## Be2 N2 Zn1 (No. 186)
r²SCAN results
net magnetic moment μ: 0.00 μB per atom

## As2 Fe1 K1 Mn1 (No. 66)
r²SCAN results
net magnetic moment μ: 0.00 μB per atom

## Co1 Na1 S2 (No. 166)
r²SCAN results
net magnetic moment μ: 0.00 μB per atom

## ordered Ba0.25Sr0.75S (No. 221)
r2SCANh results
net magnetic moment μ: 0.00 μB per atom

## Tm3Ag7In2 (P-3m1)
PBE results
remark: 4f moments left out
net magnetic moment μ: 0.00 μB per atom

## Li2HfAs2 (P-3m1)
r2SCAN+rVV10 results
net magnetic moment μ: 0.00 μB per atom

## Co6 Ga2 Ge6 Mn3 (No. 166)
r²SCAN results
net magnetic moment μ: 0.00 μB per atom

## Ba1 Cu1 S3 Sm1 (No. 63)
HSE06 results
remark: 4f moments left out
net magnetic moment μ: 0.00 μB per atom

## Ni4 P2 Zr1 (No. 136)
PBE results
net magnetic moment μ: 0.00 μB per atom

## Cs5Al4F17 (P4/mmm)
r²SCAN results
net magnetic moment μ: 0.00 μB per atom

## Fe1 In1 O3 (No. 160)
r²SCAN results
net magnetic moment μ: 0.00 μB per atom

## K1 N1 Nb2 O3 (No. 25)
r2SCAN+rVV10 results
net magnetic moment μ: 0.00 μB per atom

## Bi3 Cd4 Na1 (No. 166)
PBE results
net magnetic moment μ: 0.00 μB per atom

## Cs1 F4 Mn1 (No. 127)
r2SCAN+U+rVV10 results
remark: the magnetic order is undecided
net magnetic moment μ: 0.67 μB per atom

## Ba2 Cl1 P1 (No. 166)
r2SCAN+rVV10 results
net magnetic moment μ: 0.00 μB per atom

## Al7 Lu3 Pt4 (No. 71)
r²SCAN results
net magnetic moment μ: 0.00 μB per atom

## H2 Li1 O4 P1 (No. 43)
HSE06 results
net magnetic moment μ: 0.00 μB per atom

## Ga3 Pt5 (No. 55)
PBE results
net magnetic moment μ: 0.00 μB per atom

## Co3GeSi2 (P3)
r²SCAN results
net magnetic moment μ: 0.00 μB per atom

## Zr3Nb5N2 (P4/nmm)
r²SCAN results
net magnetic moment μ: 0.00 μB per atom

## Sc2ZnGa (I4/mmm)
r²SCAN results
net magnetic moment μ: 0.00 μB per atom

## TiVO4 (Pmc21)
r2SCAN+U results
net magnetic moment μ: 0.00 μB per atom

## H2 Mn7 Ti6 (No. 5)
r²SCAN results
net magnetic moment μ: 0.36 μB per atom

## rock-salt SnSe (Fm-3m)
r²SCAN results
net magnetic moment μ: 0.00 μB per atom